Calculated properties

ScHf2Ti5N8 (space group I4/mmm, #139)
functional: r²SCAN
optical transmission window width above the lowest-energy plasmon: 0.00 eV
width of the energy window where the principal components of Re ε differ in sign: 0.00 eV
C* (CIE L*C*h): 60
lightness index L*: 85
a*: -3
CIELAB b*: 60

Y2PBr2 (space group R-3m, #166)
functional: r²SCAN+rVV10
optical transmission window width above the lowest-energy plasmon: 0.64 eV
width of the energy window where the principal components of Re ε differ in sign: 1.33 eV
C* (CIE L*C*h): 18
lightness index L*: 51
a*: -8
CIELAB b*: -17

NaBeAs2 (space group P4/nmm, #129)
functional: r²SCAN+rVV10
optical transmission window width above the lowest-energy plasmon: 0.26 eV
width of the energy window where the principal components of Re ε differ in sign: 1.55 eV
C* (CIE L*C*h): 3
lightness index L*: 84
a*: -2
CIELAB b*: 3

CaCuSi (space group P63/mmc)
functional: r²SCAN
optical transmission window width above the lowest-energy plasmon: 0.00 eV
width of the energy window where the principal components of Re ε differ in sign: 0.25 eV
C* (CIE L*C*h): 5
lightness index L*: 85
a*: -5
CIELAB b*: 1

Y5S7 (space group C2/m, #12)
functional: r²SCAN
optical transmission window width above the lowest-energy plasmon: 0.16 eV
width of the energy window where the principal components of Re ε differ in sign: 0.54 eV
C* (CIE L*C*h): 9
lightness index L*: 46
a*: -1
CIELAB b*: -9

In2SeS (space group R-3m, #166)
functional: r²SCAN
optical transmission window width above the lowest-energy plasmon: 0.47 eV
width of the energy window where the principal components of Re ε differ in sign: 0.00 eV
C* (CIE L*C*h): 32
lightness index L*: 44
a*: 5
CIELAB b*: -32

LiBiNb2S4 (space group R-3m, #166)
functional: r²SCAN+rVV10
optical transmission window width above the lowest-energy plasmon: 0.00 eV
width of the energy window where the principal components of Re ε differ in sign: 0.68 eV
C* (CIE L*C*h): 9
lightness index L*: 69
a*: 7
CIELAB b*: -5

PtBr2F (space group Immm)
functional: r²SCAN
optical transmission window width above the lowest-energy plasmon: 1.32 eV
width of the energy window where the principal components of Re ε differ in sign: 1.27 eV
C* (CIE L*C*h): 8
lightness index L*: 72
a*: 7
CIELAB b*: 4

Ti4CNF4 (space group P2/m, #10)
functional: r²SCAN+rVV10
optical transmission window width above the lowest-energy plasmon: 0.00 eV
width of the energy window where the principal components of Re ε differ in sign: 1.35 eV
C* (CIE L*C*h): 4
lightness index L*: 77
a*: 0.00
CIELAB b*: 4

Li2MgBi (space group Fm-3m)
functional: r²SCAN
optical transmission window width above the lowest-energy plasmon: 0.00 eV
width of the energy window where the principal components of Re ε differ in sign: 0.00 eV
C* (CIE L*C*h): 10
lightness index L*: 74
a*: -6
CIELAB b*: -8

ZrHCl (space group R-3m)
functional: r²SCAN
optical transmission window width above the lowest-energy plasmon: 0.66 eV
width of the energy window where the principal components of Re ε differ in sign: 0.34 eV
C* (CIE L*C*h): 4
lightness index L*: 61
a*: 3
CIELAB b*: -2

KCu8Se8 (space group P-3m1, #164)
functional: r²SCAN+rVV10
optical transmission window width above the lowest-energy plasmon: 0.00 eV
width of the energy window where the principal components of Re ε differ in sign: 0.00 eV
C* (CIE L*C*h): 10
lightness index L*: 53
a*: 3
CIELAB b*: 9